First-principles data

1. CaMg₃Cu₃ (P6₃/m), (0001) face, 4.2 Å film: r²SCAN+D3(BJ)-ATM workfunction 2.83 eV
2. HfNb₂Mo (P4/mmm), vanadium substituting for Nb, 1 in 16: vdW-DF3-opt2 average DOS within approximately ±0.4 eV of the Fermi level 1.183 states/eV per atom
3. Co₃Ni₄Al₇ (Pm), neutral Co-on-Ni antisite defect (site 1 of 4), 28-atom cell, from the pure elements: DFT (r2SCAN) (remark: doubtful: the cells may be in different spin or electronic states, so their differences needn't come from the stated change) E_f -0.31 eV
4. RaCd₂As₂ (P3̄m1), (112̄0) face, 6.8 Å film: PET-MAD-S 1.6 (machine-learned potential) surface energy σ 0.56 J/m2
5. Cu2CdSnSTe3 (Cm), I substituting for Te (site 2 of 2), 1 in 12: DFT-PBEsol average DOS within approximately ±0.4 eV of the Fermi level 0.178 states/eV per atom
6. TaNb2MoGe8 (Pm), neutral Ge vacancy (site 6 of 8), 24-atom cell: DFT (r2SCAN) average DOS within approximately ±0.4 eV of the Fermi level 0.497 states/eV per atom
7. BiSb5Se6Te3 (Cm), sheet, 2 layers: MACE-MPA-0+D3(BJ) (machine-learned potential) cleavage energy 0.42 J/m2
8. Mn₇As₂P₂ (Amm2): DFT-PBEsol formation energy per atom -0.34 eV per atom
9. LaRuGe₃ (I4mm), (100) face, 6.6 Å film: DFT (r2SCAN) workfunction 4.01 eV
10. MnPtPdNi₅ (P4/mmm): DFT-PBEsol average DOS within approximately ±0.4 eV of the Fermi level 1.416 states/eV per atom, spin polarization around the Fermi energy -14.16 %, largest single-site spin moment (m_max) 3.131 Bohr magnetons
11. Tl₅F₃Br₂ (C2/m), S substituting for Br, 25% S: DD-RSH-CAM (remark: doubtful) cell spin magnetic moment 1 Bohr magnetons, largest single-site spin moment (m_max) 0.403 Bohr magnetons
12. LaYGe₃ (Cmcm): DFT-PBEsol (remark: without LO-TO splitting) ω_max(Γ) 220 cm-1
13. VAlO₃ (P2₁/m): r²SCAN+D3(BJ) (remark: not the ground state) calculated Eg 0.93 eV
14. AgNiS₂ (P6₃/mmc): DFT (r2SCAN) V/N 17.5 Å^3/atom
15. Mg2InBi (Pmmn), (100) surface, 8.0 Å film: DFT (LDA) (remark: doubtful: the k-mesh, or the interpolation on it, may be too coarse) workfunction 3.99 eV
16. Sr₄As₂Te (I4₁/amd), neutral Te-on-As antisite defect, 28-atom cell, from the pure elements: DFT (r2SCAN) E_f -0.13 eV